Simulation summary

| Crystal | Symmetry | System | Functional | Remark | Calculated band gap [eV] | experiment |
|---|---|---|---|---|---|---|
| BaAlTe2F | P4/mmm | constrained to the BaScTe2F lattice | r2SCAN+rVV10 | - | 0.00 | - |
| MoAs2 | Cmc2_1 | biaxial ε∥ = +2%, (001) plane | HSE06 | - | 0.00 | unstrained MoAs2 (C2/m): band gap 0 eV (a metal, no gap) |
| MnNbSe3 | P2_1/m | - | r2SCAN+rVV10 | - | 0.00 | - |
| Ni8Ga | I4/mmm | - | HSEsol | - | 0.00 | - |
| IrPtNiGa | P4/nmm | - | HISS | doubtful: it relaxed to a cell whose proportions differ from the given one's by over 8% | 0.00 | - |
| ordered Sr0.5Ca0.5HfO3 | I-42m | - | PBE0@PBE | - | 6.76 | - |
| ordered SnTe0.25S1.75 | P3m1 | (0001) biaxial strain, ε∥ = +3%, ε⊥ = 0 | r2SCAN+D3(BJ) | - | 1.15 | - |
| CrRuIrGa | R3m | -1% uniaxial strain along [1-100] | HSEsol | doubtful | 0.26 | - |
| Fe3Al2 | Fdd2 | biaxial ε∥ = -0.8%, (010) plane | r²SCAN | - | 0.00 | - |
| C5H2BrI2N | P21/c | - | DD-PBE0+SOC | - | 4.45 | - |
| In3As2Sb | Immm | (001) biaxial strain, ε∥ = +3%, ε⊥ = 0 | TASK | - | 0.00 | - |
| Cu2CdGeSe4 | Aem2 | - | HSE06 | - | 0.67 | Cu2CdGeSe4 (α, stannite type, I-42m): band gap 1.2 eV |
| ordered Sn0.75Ge0.25Te | Fmmm | - | HSE06 | - | 0.00 | - |
| Pb3Hg2S5 | C2/m | - | mBJ | - | 0.93 | - |
| ordered FeSbSe0.75S0.25 | P1 | - | HSE06 | - | 1.20 | - |
| B2Al5As4Sb3 | R3m | - | BLYP+D3 | - | 0.00 | - |
| WNbSSe3 | C2/m | - | rev-vdW-DF2 | - | 0.00 | - |
| S | Pnnm | +3% biaxial strain in the (001) plane | LDA | - | 2.10 | unstrained S (Fddd): band gap 2.6 eV (300 K) |
| Pd4Zn3Ag2 | Immm | - | r²SCAN | - | 0.00 | - |
| ordered Sr0.5Ca0.5Cu2O3 | P2_1/m | - | HSE06 | - | 0.42 | - |
| CaMgMn4O10 | Amm2 | - | HSE06 | not the ground state | 1.94 | - |
| BiSbTe3 | R3m | - | HISS+SOC | - | 0.15 | - |
| 211 MAX phase V2AlC | - | biaxial ε∥ = +1.5%, (10-10) plane | vdW-DF3-opt1 | - | 0.00 | unstrained V2AlC (MAX phase, P63/mmc): band gap 0 eV (a metal, no gap) |
| Te2BiAsCl2 | Cm | - | rVV10 | - | 0.75 | - |